DFT results

L12 Fe3Ni [Pm-3m], (111) surface, 8.1 Å film / PBEsol / surface energy: 2.58 J/m2
Rb2MnHgF6 [Fm-3m] / PBEsol / net magnetic moment: 0.30 μB/atom
KAlF₄ [I-4m2] / PBE / theoretical smallest direct gap: 6.429 eV
Ta₂Nb₄CN₂ [C2], Pb replacing Nb (PbNb) (site 1 of 2), x_Pb = 25% / PBEsol / density of states within about 0.4 eV of the Fermi level: 0.470 states/eV per atom
Rh2Sn [Pnma], (010) surface, 4.2 Å film / PBEsol / work function: 4.73 eV
Cu₂GaBSe₄ [I-4], (100) face, 13.3 Å thick / PBEsol (remark: doubtful: it includes the strain energy of another functional's geometry) / surface energy: 1.04 J/m2
VW₂Si₄Ge₂ [Cm] / PBE / formation energy: -0.17 eV/atom
ordered Ge₀.₅Si₀.₅O₂ [P2₁/c], (001) face, 4.7 Å thick / PBEsol / surface energy: 1.08 J/m2